Simulation summary

compound & symmetry & case & theory & result \\
\hline
chalcopyrite ZnGeP2 & I-42d & Co substituting for Ge, 1 in 8 & r²SCAN & a 5.436 angstrom; c-axis length 10.61 angstrom; average distance from the dopant site to its 4 nearest neighbors 2.187 angstrom; change in cell volume per atom -1.516 % \\
silver carbonate & P2$_{1}$/m & Se dopant on a C site ($\mathrm{Se_{C}}$), 12.5% Se & r²SCAN & a 3.289 angstrom; unit-cell parameter b 9.730 angstrom; c-axis length 4.835 angstrom; average distance from the dopant site to its 3 nearest neighbors 1.706 angstrom; change in cell volume per atom 2.945 % \\
PtAg3 & - & (010) film, about 8 Å thick ({110} on the underlying cubic axes) & GGA-PBEsol & a 4.918 angstrom; unit-cell parameter b 9.407 angstrom; mean nearest-neighbor separation 2.741 angstrom; thickness between the outermost atoms 7.064 angstrom \\
Mg$_{7}$Sb & P-6m2 & - & r²SCAN & a 6.274 angstrom; c-axis length 5.309 angstrom \\
TiZnIn$_{2}$ & P4/mmm & Au dopant on a Zn site ($\mathrm{Au_{Zn}}$), 1 in 8 & r²SCAN & a 4.252 angstrom; c-axis length 4.119 angstrom; average distance from the dopant site to its 12 nearest neighbors 2.991 angstrom; change in cell volume per atom 0.402 % \\
Ti$_{3}$RuCoCu & P4mm & W dopant on a Ti site ($\mathrm{W_{Ti}}$) (next to 4 Co, 4 Ru and 6 Ti), 1 in 12 & GGA-PBEsol & a 3.015 angstrom; c-axis length 8.975 angstrom; average distance from the dopant site to its 14 nearest neighbors 2.790 angstrom; change in cell volume per atom 0.085 % \\
VMnFeAl & F-43m & - & GGA-PBEsol & a 5.686 angstrom \\
InAlP2 & Pm & Cd substituting for In (site 3 of 3), 1 in 6 & r²SCAN & a 7.015 angstrom; unit-cell parameter b 3.970 angstrom; c-axis length 9.870 angstrom; average distance from the dopant site to its 4 nearest neighbors 2.543 angstrom; change in cell volume per atom -0.210 % \\